| formula | space group | functional | R(450 nm) [%] | R(550 nm) [%] | R(633 nm) [%] | R(650 nm) [%] |
|---|---|---|---|---|---|---|
| MgPd6Pt5 | Cmmm, #65 | r2SCAN meta-GGA | 64 | 71 | 75 | 76 |
| Ba3Sn2Bi3 | C2/m, #12 | r2SCAN+rVV10 | 48 | 47 | 45 | 45 |